{"formula": "Cs2SnSrTe4", "sg": "I-42m, no. 121", "xc": "r²SCAN", "hole mass (harmonic mean over directions) [m_e]": 0.698}
{"formula": "ordered K0.5Na0.5BaBr3", "sg": "R3, no. 146", "xc": "r2SCAN+D3(BJ)", "remark": "doubtful: it includes the strain energy of another functional's geometry", "energy of formation [eV per atom]": -2.40}
{"formula": "calcium ferrite-type In2O4Sr", "case": "+0.8% (001) biaxial strain", "xc": "r²SCAN", "energy relative to the unstrained cell [meV/atom]": 1.336, "mean in-plane stress, positive in tension [GPa]": 1.999}
{"formula": "Zr2Fe2Al", "sg": "Immm", "case": "+3% uniaxial strain along [100], other dimensions held", "xc": "v2-sregTM", "density of states within about 0.2 eV of the Fermi level [states/eV per atom]": 0.706}